Formula	Space group	Theory	Result
BaNd2CoO5	Immm	HSE06, on the structure from r2SCAN	electronic permittivity 4.24
lanthanum titanium oxide La2TiO5	Pnma, No. 62	HSE06	electronic permittivity 3.94; lowest optical vibration at Γ 56 cm⁻¹; highest vibration at Γ, with the longitudinal shift 873 cm⁻¹
uranyl divanadate (U2V2O11)	P2_1/c, No. 14	HSE06	electronic permittivity 3.26; lowest optical vibration at Γ 39 cm⁻¹; highest vibration at Γ, with the longitudinal shift 1081 cm⁻¹
rhombohedral double perovskite Ba2BiSbO6	-	r2SCAN	electronic permittivity 4.90; lowest optical vibration at Γ 25 cm⁻¹; highest vibration at Γ, with the longitudinal shift 685 cm⁻¹